First-principles data

crystal	system	method	remark	result
*Ni(CO)₂ → *Ni(CO) + *CO on the Si-terminated (111) facet of NiSi₂	-	r2SCAN+rVV10//rev-vdW-DF2	this method puts whole depositions too far uphill	reaction energy with each species adsorbed separately 0.37 eV
elementary step Ir(C₂H₅)F₅* → IrF₅* + C₂H₅* on IrAl(110) with mixed Al/Ir termination	-	rev-vdW-DF2	this method puts whole depositions too far uphill	reaction energy with each species adsorbed separately -1.16 eV
amorphous Al₂O₃ with 7.2 OH/nm²	reaction MeSH → SMe* + H* (by S-H scission; MeSH = methanethiol), 1.11 nm² of surface per supercell	r2SCAN+rVV10	not checked against measurements; one patch of a glass that a learned potential made; the slab has a lower form	reaction energy with the products still adsorbed, referenced to the separated reactants -0.39 eV
the reaction SiI3OCH(CH3)2* → SiI2OCH(CH3)2* + I* on Si-terminated C54-TiSi2(111)	-	optB88-vdW//rev-vdW-DF2	not checked against measurements	reaction energy with each species adsorbed separately -1.18 eV
the reaction CH3NCH2* → CH3NCH* + H* on Ru/Si-terminated CsCl-type RuSi(110)	-	r2SCAN+rVV10//rev-vdW-DF2	not checked against measurements	reaction energy with each species adsorbed separately 0.14 eV
hydroxylated (-111) surface of monoclinic ZrO₂, with 4.5 bridging OH groups per nm²	reaction O-H* + Hf(MeCp)2Me2 → O-Hf(MeCp)Me2* + MeCpH (Hf(MeCp)2Me2 = dimethylbis(methylcyclopentadienyl)hafnium), 1.33 nm² of surface per supercell	rev-vdW-DF2//r2SCAN+rVV10	not checked against measurements	reaction energy with the products still adsorbed, referenced to the separated reactants -1.11 eV; reaction energy from the separated reactants to the separated products -0.49 eV; ΔE_r for non-interacting reactants going to non-interacting products, with the surface annealed -0.89 eV; desorption energy E_des of the gas-phase product 0.62 eV
glassy Nb₂O₅	reaction Nb-O + H2O → Nb-OH + H-O of one molecule with one Nb-O bond, breaking one 1.86 Å bond picked so that both TS and product lie low in energy, where the target Nb has 5 bonds to O and the outgoing O has 2 to Nb meeting at 110°	rev-vdW-DF2 on r2SCAN+rVV10 geometries	the same calculation in r2SCAN+rVV10 missed its lab check on reaction energies; a learned potential made the glass; other bonds change too; the search is unsure in glasses with a metal; the attacked bond doesn't fully break; counted from a lower form of the glass	E(product) − E(empty glass) − E(free molecule) -1.13 eV
bare TiN(100)	reaction Ru(tmm)(CO)3 → Ru(tmm)(CO)2* + CO* (Ru(tmm)(CO)3 = tricarbonyl(trimethylenemethane)ruthenium) at a full inhibitor layer of 1-hexyne (bound by BuCCH → C6H9* + ½ H2; 5.6 per nm²), 1.78 nm² cell	rev-vdW-DF2//r2SCAN+rVV10	not checked against measurements; the inhibitors move aside, over an unknown barrier	reaction energy with the products still adsorbed, referenced to the separated reactants 1.67 eV